Formula	Space group	Case	Functional	Remark	net magnetic moment μ [Bohr magnetons per atom]
monoclinic Mn6AlGa2B6	C2/m, monoclinic	-	r2SCAN meta-GGA	doubtful: the cells may be in different spin or electronic states, so their differences needn't come from the stated change	0.85
monoclinic MnTe2S6	C2/m, monoclinic	sheet, 1-layer slab	r2SCAN meta-GGA	-	0.33